DFT results

[r2SCAN+SOC] orthorhombic HgZnPd2La [F222, orthorhombic] (remark: doubtful: it includes the strain energy of another functional's geometry): energy of mixing from LaPd2Zn2 and LaPd2Hg2 in the I4/mmm structure = 17.16 meV/atom